First-principles data

crystal & symmetry & theory & result \\
\hline
Sc4Ag3In & R-3m & DFT-r2SCAN & imaginary part of the interband dielectric function at 0.5 eV 25; imaginary part of the interband dielectric function at 0.75 eV 9.3; imaginary part of the interband dielectric function at 1 eV 9.7; imaginary part of the interband dielectric function at 1.25 eV 12; imaginary part of the interband dielectric function at 1.5 eV 11; imaginary part of the interband dielectric function at 2 eV 11 \\
TaTl$_2$Br$_4$Cl$_2$ & C2/m & DFT-HSE06 & calculated minimum direct band gap 1.56 eV \\
Ir$_9$NiCr$_2$ & P4/mmm & DFT-r2SCAN & Cr atomic magnetic moment μ(Cr) 2.28 μ_B; Ni atomic magnetic moment μ(Ni) -0.64 μ_B \\
lithium formate monohydrate (CH$_3$LiO$_3$) & - & r2SCAN+rVV10 & cell volume per atom 9 Å³ per atom \\
BaPtGaAl2 & I4mm & DFT-r2SCAN & color coordinate L* 81; CIELAB a* (+ red, − green) 2; color parameter b* 5; CIELAB chroma C* 5 \\
AlKP$_2$S$_7$ & C2 & DFT-r2SCAN & electron effective mass 1.30 m_e \\
Nb3PdC & Cmcm & DFT-r2SCAN & number of electrons in occupied 4d states per Nb atom 4.1; centre of gravity of the occupied Nb 4d states with respect to the Fermi energy -2.65 eV; number of electrons in occupied 4d states per Pd atom 9.1; centre of gravity of the occupied Pd 4d states with respect to the Fermi energy -3.91 eV; number of electrons in occupied 2p states per C atom 3.2; centre of gravity of the occupied C 2p states with respect to the Fermi energy -4.39 eV \\
InNa$_5$Br$_6$ & C2/m & r2SCAN+rVV10 & first-neighbor distance r(Na–Br) 2.85 Å; first-neighbor distance r(In–Br) 3.18 Å \\
AgZr$_2$La & P4mm & DFT-r2SCAN & real part of the relative permittivity at 633 nm -6.0; imaginary relative permittivity (2nk) at 633 nm 23 \\
SrFe$_3$C$_4$O$_{12}$ & R3 & r2SCAN+U & number of electrons in occupied 3d states per Fe atom 6.2; VBM-referenced center of mass of the occupied Fe 3d partial DOS -3.29 eV; number of electrons in occupied 2p states per C atom 1.4; VBM-referenced center of mass of the occupied C 2p partial DOS -7.68 eV; number of electrons in occupied 2p states per O atom 4.9; VBM-referenced center of mass of the occupied O 2p partial DOS -4.84 eV \\
GaIn$_4$IrLa & P4/mmm & DFT-r2SCAN & density of states at the Fermi level with spin-orbit coupling 0.32 per eV per atom \\
ordered LaTe$_{0.25}$S$_{0.75}$ & P6$_3$/mmc & r2SCAN+rVV10 & centre of gravity of the occupied Te 5p states with respect to the Fermi energy -3.47 eV; number of electrons in occupied 3p states per S atom 4.5; centre of gravity of the occupied S 3p states with respect to the Fermi energy -4.67 eV \\
Hg2ZnCl6 & C2/c & r2SCAN+rVV10 & cell volume per atom 26 Å³ per atom \\
C16H16CuN2O10 & P-1 & r2SCAN+rVV10 & ΔE$_f$ -0.3 eV/atom \\
Y$_2$SiCl$_2$ & P$\bar{3}$m1 & DFT-HSE06 & calculated bandgap 0.3 eV \\
Au$_2$PtLa & C2/c & DFT-r2SCAN & density of states at the Fermi level with spin-orbit coupling 0.35 per eV per atom \\